{"compound": "BeAg2TiSe4", "space_group": "I-42m", "method": "PBEsol+U", "volume [Å³ per atom]": 22.8}
{"compound": "Hf2ZrAu3Ag3Zn3", "space_group": "#44", "method": "r²SCAN", "formation energy [eV per atom]": -0.28}
{"compound": "Be3CdZn3Se7", "space_group": "#160", "system": "using the Be3CdZn3S7 cell parameters", "method": "HISS", "calculated smallest direct gap [eV]": 3.036}
{"compound": "CdMg2Zn2Se5", "space_group": "R3m", "method": "TASK", "hole mass (harmonic mean over directions) [m_e]": 0.559}
{"compound": "InAl2BAs4", "space_group": "#160", "method": "MACE-MPA-0 (machine-learned potential)", "elastic constant C44 [GPa]": 23.09, "Poisson's ratio (Hill average)": 0.333, "Vickers hardness (empirical estimate) [GPa]": 4.063, "longitudinal speed of sound in a polycrystal [km/s]": 4.948, "transverse speed of sound in a polycrystal [km/s]": 2.479, "elastic Debye temperature [K]": 292.3}
{"compound": "SnCGeSi5", "space_group": "#25", "method": "PBEsol", "density of states within about 0.4 eV of the Fermi level [states/eV per atom]": 0.124, "shear modulus (Hill average) [GPa]": 52.04, "Young's modulus (Hill average) [GPa]": 130.8, "highest zone-centre vibration of the computed cell [cm⁻¹]": 665.6, "energy of mixing from Sn2GeSi5 and C2GeSi5 in the Pmm2 structure [meV/atom]": 136.9, "Poisson's ratio (Hill average)": 0.257}
{"compound": "MoNi6In", "space_group": "#123", "method": "PBEsol", "remark": "without LO-TO splitting", "highest zone-center phonon frequency [cm⁻¹]": 277}
{"compound": "Rb3KI8", "space_group": "#8", "method": "PBEsol", "remark": "doubtful", "hole mass (harmonic mean over directions) [m_e]": 0.228}
{"compound": "NbRuNiAl", "space_group": "#119", "method": "HSE06", "remark": "without LO-TO splitting", "highest zone-center phonon frequency [cm⁻¹]": 342}
{"compound": "LiMoCl6", "space_group": "#148", "method": "v2-sregTM", "net magnetic moment [μB per atom]": 0.12}
{"compound": "Mg3HgSe2Te2", "space_group": "#156", "method": "PET-OMat-S (machine-learned potential)", "remark": "without LO-TO splitting", "highest zone-center phonon frequency [cm⁻¹]": 286}
{"compound": "Ir2InAl", "space_group": "#123", "method": "MS-PBEl", "density of states within about 0.2 eV of the Fermi level [states/eV per atom]": 0.326, "mean Fermi velocity [10⁵ m/s]": 7.278}
{"compound": "K2Li4LaAcAs4", "space_group": "#12", "system": "biaxially strained by -0.5% in the (001) plane", "method": "r²SCAN", "remark": "doubtful", "static dielectric constant": 18.1}
{"compound": "Rb2CaCl2I2", "space_group": "#139", "system": "under 1.5 GPa pressure", "method": "MACE-MPA-0 (machine-learned potential)", "volume [Å³ per atom]": 36.3}
{"compound": "Pb3Ge5", "space_group": "#25", "method": "BEEF-vdW", "calculated band gap [eV]": 0.00}
{"compound": "GaAl2BN4", "space_group": "#82", "system": "biaxially strained by -3% in the (001) plane", "method": "AM05", "volume [Å³ per atom]": 9.1}